DFT results

With HSE06 on r2SCAN geometries, we obtain for a Ga atom (bonded to 4 O at 1.83 to 1.88 Å) (the lower in coupling of 2 such) in amorphous indium-gallium oxide (1:1 In:Ga) (quenched sample no. 4, free of defects) (remark: such values missed their lab check; a learned potential made the glass) a ⁷¹Ga QCC (C_Q) of -12.7 MHz.

With r2SCAN with spin–orbit coupling + Boltzmann transport with a constant relaxation time, we obtain for La6Pd13Zn4 (space group Im-3m) (at the r2SCAN equilibrium geometry) (remark: the same calculation in r2SCAN missed its lab check on Hall coefficients for a constant mean free path) an ordinary Hall coefficient for ωcτ ≪ 1 at 295 K (RH < 0 for electrons) of 7.46 ×10⁻¹⁰ m³/C.

With RPBE + harmonic transition-state theory on rescaled rev-vdW-DF2 geometries and vibrations, we obtain for outward O diffusion at the Si-terminated (112) surface of tetragonal MoSi2 (oxygen at 1.2 atoms per nm², moving from its lowest energy minimum at depths of 2.15 to 4.3 Å to its lowest at depths up to 2.15 Å) (remark: not checked against measurements) a base-10 logarithm of the rate constant in s⁻¹ at 200 °C of 10.6, a base-10 logarithm of the rate constant in s⁻¹ at 300 °C of 11.1 and a base-10 logarithm of the rate constant in s⁻¹ at 400 °C of 11.4.

Calculations on the reaction Zn(C2H5)(acac)* → Zn(acac)* + C2H5* on Mo(110) (acac: acetylacetonate) with rev-vdW-DF2 (remark: a reactant or product has no intact minimum) yield a zinc-carbon distance in the activated complex (bond being broken) of 2.25 angstrom, a ν_imag of the transition state (magnitude, slab frozen) of 37 1/cm, a transition-state net Bader charge of the adsorbate of -1.54 e and a zero-point vibrational energy correction to the forward reaction barrier of -0.05 eV.

Calculations on the reaction [C5H7O2]* + HfCp2Cl2 → Cl* + [C5H7O2]Hf(C5H5)2Cl* (HfCp2Cl2 = dichlorobis(cyclopentadienyl)hafnium) at a full inhibitor layer of acetylacetone (enol) (bound by Hacac + OH* → C5H7O2* + H2O; 3.3 per nm²), less one molecule per cell, on a-HfO2 slab with 6.7 surface OH per nm² (in-plane cell area 1.19 nm²) with r2SCAN+rVV10 (remark: not checked against measurements; one patch of a glass that a learned potential made) yield a ΔE‡ relative to the separated reactants of 0.57 eV, a transition-state energy relative to the adsorbed state of 1.24 eV and an energy change of reaction from isolated reactants to adsorbed products of 0.01 eV.

Calculations on the cyclic fragment cyclo[C(CH3)(SiI)CHCHCHCH] on the Si-terminated PtSi(011) slab (cell axes b < a < c) with r2SCAN+rVV10//rev-vdW-DF2 (remark: the same calculation in rev-vdW-DF2 missed its lab check) yield a formation energy relative to CH4(g), SiH4(g), HI(g) and H2(g) of 4.35 eV.

Calculations on a carbon dopant on an oxygen site in ferroelectric orthorhombic zirconia (4a site, nearest neighbours 3 Zr + 1 O, d_avg = 2.23 Å) with G0W0 from r2SCAN + r2SCAN relaxation energies (remark: a charge may not be stable; the host's gap may be too narrow; not converged with the cell's size; not checked against measurements) yield a triple donor level (3+/2+) above Ev of 2.76 eV and a double donor level (2+/+) above Ev of 3.17 eV.

Calculations on a SrRuO3/t-KNbO3 (P4mm)/SrRuO3 (001) junction with SrO-terminated electrodes at zero bias (short circuit) (ferroelectric thickness 17 cation layers, NbO2 terminal planes, cubic perovskite SrRuO3 contacts strained to match the film, ideally abrupt interfaces, one domain) with TASK on r2SCAN+rVV10 geometries (remark: the same calculation in HSE06 missed its lab check; carriers spilled into the film in r2SCAN+rVV10, so barriers and fields reflect a pinned band edge, not the interface) yield an EC − EF at the interface that the polarisation points away from of 0.21 eV, an EC − EF at the interface that the polarisation points towards of -0.53 eV, a hole barrier Φh at the interface with negative bound polarization charge of 2.22 eV and a hole Schottky barrier height with polarization pointing toward the interface of 2.97 eV.

With HSE06 on r2SCAN geometries, we obtain for an O atom (bonded to 2 In and 2 Ga at 1.96 to 2.32 Å) in amorphous indium-gallium oxide (1:5 In:Ga) (quenched sample no. 1, free of defects) (remark: such values missed their lab check; a learned potential made the glass) a ¹⁷O quadrupolar coupling constant C_Q of 1.31 MHz.

Calculations on a manganese dopant on an aluminum site in aluminum nitride (AlN) with HSE06 (remark: this method missed its lab check on levels) yield an emission linewidth at 300 K for electron capture by the 0 charge state of 0.67 eV.

Calculations on the reaction Si-Si + H2O → Si-OH + H-Si of one molecule with one Si-Si bond in amorphous hydrogenated silicon with 10 at.% hydrogen content (simulated as H12Si108) (at one 2.43 Å bond picked for a low transition state and for a low product, with the attacked Si bonded to 4 Si, and the leaving Si to 4 Si at angles of 62°, 91° and 119° to the bond, with the molecule beside it, before it reacts) with r2SCAN+rVV10 (remark: a learned potential made the glass) yield a net atomic charge on the attacked Si (Bader) of -0.22 e, a leaving Si Bader charge of -0.06 e, a QTAIM charge of the molecule's O atom of -1.26 e and a q_Bader(transferred H) of 0.57 e.

Calculations on the inversion domain boundary described by Holt's model, with (10-10) boundary plane, in gallium nitride (GaN) (space group P6_3mc) (with an in-plane translation away from the ideal structure) with LDA on r2SCAN geometries (remark: not checked against measurements) yield a planar fault energy of 3341 mJ/m².

With PBEsol, we obtain for ZrO2:Sn (Pca2₁, Sn on 3.12% of cation sites) (unstressed, disorder represented by a single Zr31SnO64 quasirandom cell) (remark: not checked against measurements) a mean electronic dielectric constant of 5.51.

With HSE06, we obtain for oxygen vacancy in amorphous InGaZnO4 (168-atom cell, configuration 5) (remark: a learned potential made the glass; not checked against measurements; corrected for the glass's own relaxation) a long-range migration barrier from the lowest-energy site, charge state +2 of 1.22 eV.

Calculations on the gas-phase reaction [ZnCl(OEt)]2 → 2 ZnCl(OEt) with a collision-limit estimate on r2SCAN-D4//PBE0-D3(BJ) (remark: not checked against measurements) yield a log10 of the upper limit to the high-pressure-limit rate constant (s⁻¹) at 200 °C of -0.7, a log10 of the upper limit to the high-pressure-limit rate constant (s⁻¹) at 300 °C of 2.9 and a log10 of the upper limit to the high-pressure-limit rate constant (s⁻¹) at 400 °C of 5.4.

With r2SCAN+rVV10, we obtain for the reaction O-H* + MoCl5 → O-MoCl4* + HCl at a full inhibitor layer of (dimethylamino)trimethylsilane (bound by SiMe3(NMe2) + H* → SiC3H9* + C2H7N; 2.7 per nm²), less one molecule per cell, on a-Al2O3 slab with 7.2 surface OH per nm² (in-plane cell area 1.11 nm²) (remark: one patch of a glass that a learned potential made; the slab has a lower form) a reacting H-Cl distance at the transition state of 1.46 angstrom, a reacting Mo-O distance at the transition state of 1.73 angstrom, a reacting O-H distance at the transition state of 1.32 angstrom and a reacting Mo-Cl distance at the transition state of 3.82 angstrom.

With r2SCAN+rVV10, we obtain for wurtzite-structure Al0.67Sc0.33N with 16.7% of its cation sites occupied by La ((0001) film, biaxial strain ε = -2%, one quasi-random cation arrangement in an Al24Sc16La8N48 cell) (remark: not checked against measurements) a cell parameter a of 3.348 angstrom and a unit-cell parameter c of 5.276 angstrom.

With PW6B95-D3(BJ)//ωB97X-D3(BJ), we obtain for the homogeneous gas reaction IrF6 + SiCl3 → IrF5 + SiCl3F (abstraction route) (remark: the same calculation in ωB97M-V missed its lab check on transition metals' reaction enthalpies; a ground state's spin is unsure; strong spin-orbit coupling is left out) an enthalpy change from reactants to products at 298 K of -313.4 kJ/mol.

Calculations on the gas-phase reaction Ru(CO)4(NMe3) → Ru(CO)3(NMe3) + CO with a collision-limit estimate on PBE0-D3(BJ) (remark: not checked against measurements) yield a log10 of the upper limit to the high-pressure-limit rate constant (s⁻¹) at 200 °C of 5.0, a log10 of the upper limit to the high-pressure-limit rate constant (s⁻¹) at 300 °C of 7.4 and a log10 of the upper limit to the high-pressure-limit rate constant (s⁻¹) at 400 °C of 9.0.

With ωB97M-V//ωB97X-D3(BJ), we obtain for gaseous AlEt2Cl (name: chlorodiethylaluminium) (remark: not checked against measurements) an adiabatic electron affinity (EA_a) of 0.29 eV and a negative-ion vertical detachment energy of 1.20 eV.

With DD-PBE0, we obtain for an interstitial O2 molecule in a-InGaZnO of composition In:Ga:Zn = 3:1:2 (remark: a learned potential made the glass; not checked against measurements, and a related check on crystals missed) a (0/-2) transition level SD over void-adjacent sites of 0.36 eV, a (0/-1) transition level SD over void-adjacent sites of 0.52 eV and a (-1/-2) transition level SD over void-adjacent sites of 0.39 eV.

Calculations on V_OH defect (one H inside an O vacancy) in a-In-Ga-Zn-O with In:Ga:Zn = 4:2:3 with HISS (remark: a learned potential made the glass; not checked against measurements; in r2SCAN it would probably ionise first at some sites) yield a std. dev. over sites of the lowest single-hop barrier, H from metal to hydroxyl, charge +1 of 0.23 eV and a standard deviation over sites of the lowest single-hop migration barrier for H moving between metal atoms, charge state +1 of 0.62 eV.

Calculations on the removal of one surface atom as CuO(g) on initially bare Cu(100), after adsorbing 23.7 O per nm² (1.01 nm² cell) with rev-vdW-DF2//r2SCAN+rVV10 (remark: not checked against measurements; a rebuilt layer, which a real surface needn't reach; an upper bound; its electronic state is in doubt; r2SCAN+rVV10's magnetism here may be an artefact) yield a lowest-energy removal cost among the sites examined, any ligands taken off the surface of 5.44 eV.

With HSE06 on r2SCAN geometries, we obtain for an O atom (bonded to 2 In and 1 Ga; 3.26 Å from the defect) at an O vacancy holding one H (charge -1; as H on metal; the missing O was bonded to 2 In and 1 Zn; nearest metals Ga at 1.1 Å, Zn at 1.8 Å, Zn at 2.0 Å, In at 3.3 Å and Zn at 3.4 Å) in amorphous In-Ga-Zn oxide (In:Ga:Zn = 3:1:1) (remark: such values missed their lab check; a learned potential made the glass; it may ionize in a larger cell; metals trap two of the electrons, and in HSE06 such forms are almost never as stable as charge +1) a ¹⁷O quadrupolar coupling constant C_Q of -3.82 MHz.

Calculations on planar-constrained hexagonal h-AlN with 33.3% of the cations replaced by Lu (epitaxial constraint: wurtzite-phase (0001), biaxial strain -3%, single quasirandom configuration, Al32Lu16N48) with r2SCAN (remark: not checked against measurements) yield a relative energy with respect to the wurtzite film of 526.4 meV per formula unit.

Calculations on an extra Sc atom adsorbed on the terminating Sc/Si layer of CrB-type ScSi(001) (bulk-terminated surface) with RPBE + transition-state theory with r2SCAN vibrations (remark: the same calculation in r2SCAN missed its lab check on pure metals' adatoms; uses lower magnetic states in which it wasn't relaxed) yield a base-10 logarithm of the defect diffusion coefficient (cm²/s) across [100] at 300 °C of -16.0, a log10 of the surface-layer thickness–diffusivity product for mass transport (δD, cm^3 s^-1), 100 °C, across [100], at exact stoichiometry of -50.8, a log10 of the surface-layer thickness–diffusivity product for mass transport (δD, cm^3 s^-1), 300 °C, across [100], at exact stoichiometry of -36.2 and a log10 of the surface-layer thickness–diffusivity product for mass transport (δD, cm^3 s^-1), 400 °C, across [100], at exact stoichiometry of -32.2.

Calculations on the etch step *TiF + *O + HF(g) + H2O(g) → *TiF-F + *O-H + H2O(g) (HF splitting its H-F bond over TiF and O, with H2O as the proton's relay) on fluorinated anatase TiO2(001), with 4.7 terminal F per nm² (1.28 nm² cell) with RPBE//r2SCAN+rVV10 (remark: not checked against measurements) yield an energy of reaction between the separated reactants and the separated products of -0.31 eV, a reaction energy with products still adsorbed, relative to the separated reactants of -0.62 eV and a ΔE_des of the gaseous product of 0.31 eV.

With HSE06-D3(BJ)//r2SCAN+rVV10, we obtain for the reaction MoCl5 → MoCl4* + Cl* at a full inhibitor layer of (dimethylamino)trimethylsilane (bound by SiMe3(NMe2) + H* → SiC3H9* + C2H7N; 3.9 per nm²) on a-Ta2O5 slab with 4.7 surface OH per nm² (in-plane cell area 1.27 nm²) (remark: not checked against measurements; from a constrained structure, not a true saddle; includes a rearrangement of the surface; one patch of a glass that a learned potential made; the slab has a lower form) a ΔE‡ relative to the separated reactants of 2.72 eV and a transition-state energy relative to the adsorbed state of 3.38 eV.

With PBEsol ΔSCF on r2SCAN+rVV10 geometries, we obtain for an N atom (in C2CoNO3; bonded to O and Co, and to Ru of the surface) of reacted Co(CO)3(NO) (split into C2CoNO3 (on Al and Ru) and CO (on Ru)) on bare RuAl(110) (coverage 1.00 per nm²) (remark: its lab check passed, but had no case like this; other products may be lower) an EB(N 1s) (EF = 0, calibrated to one experimental line) of 400.17 eV.

With r2SCAN+rVV10, we obtain for the etch step (*Si)SiHCl2 + H2O(g) → *SiH + SiHCl2(OH)(g) (H2O breaking the last Si-Si back bond) on Si(111), with one H on each top Si atom (1.15 nm² cell) (remark: this method missed its lab check on barriers) a ΔE‡ relative to the adsorbed reactants of 1.45 eV, a saddle-point energy relative to the separated-reactant asymptote of 1.23 eV, an activation energy of the reverse reaction starting from the adsorbed products of 2.18 eV and an overall activation barrier including desorption (largest uphill energy difference from any state to a later one) of 1.45 eV.

With DD-PBE0 on HSE06 geometries, we obtain for a vanadium dopant on a zinc site in zinc oxide (ZnO) (charge +2, spin 1/2, about Cs symmetry, nucleus: O with 1 V at 1.82 Å and 3 Zn at 2.10 Å, 1.82 Å from the atom with the most spin) a ¹⁷O hyperfine coupling (Axx + Ayy + Azz)/3 of 2.34 MHz, a uniaxial hyperfine constant b of the oxygen-17 nucleus (A∥ = a + 2b) of -6.80 MHz, a ¹⁷O quadrupolar coupling constant CQ of 1.38 MHz and a spin density integrated over the atom's Voronoi cell of 0.017 electrons.

Calculations on gaseous Ti(SiH3)(OMe)3 (name: trimethoxo(silyl)titanium) with ωB97X-D3(BJ) yield a d(Ti–Si) of 2.550 angstrom, a distance from the titanium centre to a ligand oxygen atom of 1.776 angstrom, a minimum O-Ti-O angle of 115 deg, a largest O–Ti–O bond angle of 116 deg and an O-Ti-Si bond angle of 102 deg.